TaNb2SiC4 [P3m1], 4.5 GPa by HSE12s => electronic density of states near the Fermi level (within about 0.2 eV) 0.250 states/eV per atom
Ge3S2Se4 [P-3m1] by LDA => electronic density of states near the Fermi level (within about 0.2 eV) 0.236 states/eV per atom, G_VRH 20.91 GPa, modulus of elasticity (Hill average) 53.84 GPa, C11 129.9 GPa, C12 52.88 GPa, C13 20.72 GPa
YScPd2 [Fm-3m] by LDA => electronic density of states near the Fermi level (within about 0.2 eV) 0.664 states/eV per atom, ⟨v_F⟩ 5.997 10⁵ m/s
CoPt3 [R-3m] by r²SCAN => electronic density of states near the Fermi level (within about 0.2 eV) 0.949 states/eV per atom, ⟨v_F⟩ 4.556 10⁵ m/s, spin polarization P close to the Fermi level -30.61 %, max. atomic spin moment m_s 2.203 μ_B [lab value: CoPt3 (L1_2 ordered, Pm-3m): ordered moment 1.64 μB (for Co, bulk, chemically ordered, polarized neutron scattering)]
HfNbCr4 [F-43m] by MS-B86bl => electronic density of states near the Fermi level (within about 0.2 eV) 0.589 states/eV per atom
NiTeSe [P3m1], on the lattice of PdTeSe by r²SCAN => electronic density of states near the Fermi level (within about 0.2 eV) 0.494 states/eV per atom, ⟨v_F⟩ 4.669 10⁵ m/s, Drude plasma energy ħω_p averaged over directions 3.911 eV, Drude ħω_p (ab-plane component) 4.043 eV, bare c-axis plasma frequency ω_p,c 3.631 eV, ρ_0λ averaged over transport directions 18.10 10⁻¹⁶ Ω m²
Ta2WTi2C5 [P3m1], lattice fixed to that of Ta2WMo2C5 by optB88-vdW => electronic density of states near the Fermi level (within about 0.2 eV) 0.599 states/eV per atom
Mo7Rh [P4/mmm] by WC => electronic density of states near the Fermi level (within about 0.2 eV) 1.065 states/eV per atom